First-principles data

Formula	Space group	Case	Theory	Remark	Result
HfTa2Mo2WC6	Pm	-	PET-OMat-S (machine-learned potential)	-	volume per atom 11.0 Å³ per atom
(010) Ti3CoPd2Ge3 surface	Amm2	11.5 Å thick layer	GGA-PBE	-	work function φ 3.89 eV
Cd3Al2SnO8	Cm	-	HSE06@PBE	-	computed largest eigenvalue gap in the neighborhood of the Fermi level 2.448 eV; computed energy separation between the highest filled and lowest empty states 2.448 eV
MgCdSSe	P3m1	-	HSE06@PBE	-	computed direct band gap 2.655 eV
NiPt	P-6m2	-	r²SCAN	doubtful	average electron speed at the Fermi level 3.066 10⁵ m/s
BiSb3Te6	-	P substituting for Te (site 5 of 6) in a sheet, 1 in 12	GGA-PBEsol	doubtful	work function φ 5.02 eV
CoTi	-	slab cut parallel to the (110) plane, thickness ~8 Å, Al replacing the outermost Ti atoms	GGA-PBE	-	density of states within about 0.2 eV of the Fermi energy 0.742 states/eV per atom; near-EF spin polarization -9.86 %; largest atomic spin magnetic moment 0.575 Bohr magnetons
(001) B20 AuBe surface	-	11.6 Å thick layer	GGA-PBEsol	-	surface energy σ 1.32 J/m²